Within r²SCAN, BaMg4Ge3 (space group P4/mmm, No. 123) is found to have an interband part of Im ε(ω) at a photon energy of 3 eV of 25 and an interband part of Im ε(ω) at a photon energy of 5 eV of 7.0.
Sr2Ga2Al3 (space group C2/m) was studied in r²SCAN, where its interband part of Im ε(ω) at a photon energy of 0.5 eV equals 30, its interband part of Im ε(ω) at a photon energy of 0.75 eV equals 21, its interband part of Im ε(ω) at a photon energy of 1 eV equals 20, its interband part of Im ε(ω) at a photon energy of 1.25 eV equals 19, its interband part of Im ε(ω) at a photon energy of 1.5 eV equals 22 and its interband part of Im ε(ω) at a photon energy of 2 eV equals 22.
HfCoRuIn (space group F-43m, No. 216) was studied in r²SCAN, where its interband part of Im ε(ω) at a photon energy of 0.5 eV equals 21, its interband part of Im ε(ω) at a photon energy of 0.75 eV equals 27, its interband part of Im ε(ω) at a photon energy of 1 eV equals 46, its interband part of Im ε(ω) at a photon energy of 1.25 eV equals 54, its interband part of Im ε(ω) at a photon energy of 1.5 eV equals 26 and its interband part of Im ε(ω) at a photon energy of 2 eV equals 23.
Within r²SCAN, Ta8W2Ru (space group C2/m, No. 12) is found to have an interband part of Im ε(ω) at a photon energy of 3 eV of 18 and an interband part of Im ε(ω) at a photon energy of 5 eV of 15.
Hf2ZrInB (space group P4/mmm, No. 123) was studied in r²SCAN, where its interband part of Im ε(ω) at a photon energy of 3 eV equals 27 and its interband part of Im ε(ω) at a photon energy of 5 eV equals 7.9.
Within r²SCAN, HfZn4 (space group Imma) is found to have an interband part of Im ε(ω) at a photon energy of 0.5 eV of 58, an interband part of Im ε(ω) at a photon energy of 0.75 eV of 36, an interband part of Im ε(ω) at a photon energy of 1 eV of 31, an interband part of Im ε(ω) at a photon energy of 1.25 eV of 28, an interband part of Im ε(ω) at a photon energy of 1.5 eV of 29 and an interband part of Im ε(ω) at a photon energy of 2 eV of 21.
YZrNi4Ga2 (space group P-6m2, No. 187) was studied in r²SCAN, where its interband part of Im ε(ω) at a photon energy of 3 eV equals 11 and its interband part of Im ε(ω) at a photon energy of 5 eV equals 8.9.
Zr5Ga2Sb2 (space group Cmce, No. 64) was studied in r²SCAN, where its interband part of Im ε(ω) at a photon energy of 0.5 eV equals 42, its interband part of Im ε(ω) at a photon energy of 0.75 eV equals 30, its interband part of Im ε(ω) at a photon energy of 1 eV equals 25, its interband part of Im ε(ω) at a photon energy of 1.25 eV equals 25, its interband part of Im ε(ω) at a photon energy of 1.5 eV equals 21 and its interband part of Im ε(ω) at a photon energy of 2 eV equals 15.
Within r²SCAN, Pd2InSn (space group Imma, No. 74) is found to have an interband part of Im ε(ω) at a photon energy of 0.5 eV of 79, an interband part of Im ε(ω) at a photon energy of 0.75 eV of 52, an interband part of Im ε(ω) at a photon energy of 1 eV of 32, an interband part of Im ε(ω) at a photon energy of 1.25 eV of 24, an interband part of Im ε(ω) at a photon energy of 1.5 eV of 22 and an interband part of Im ε(ω) at a photon energy of 2 eV of 24.
AgSn3Se4 (space group I4/mmm, No. 139) was studied in r2SCAN+rVV10, where its interband part of Im ε(ω) at a photon energy of 3 eV equals 16 and its interband part of Im ε(ω) at a photon energy of 5 eV equals 6.6.
Within r²SCAN, Nb14WIn (space group P4/mmm, No. 123) is found to have an interband part of Im ε(ω) at a photon energy of 3 eV of 18 and an interband part of Im ε(ω) at a photon energy of 5 eV of 17.
Within r²SCAN, YAu2Si (space group Cmcm, No. 63) is found to have an interband part of Im ε(ω) at a photon energy of 0.5 eV of 35, an interband part of Im ε(ω) at a photon energy of 0.75 eV of 20, an interband part of Im ε(ω) at a photon energy of 1 eV of 17, an interband part of Im ε(ω) at a photon energy of 1.25 eV of 17, an interband part of Im ε(ω) at a photon energy of 1.5 eV of 17 and an interband part of Im ε(ω) at a photon energy of 2 eV of 19.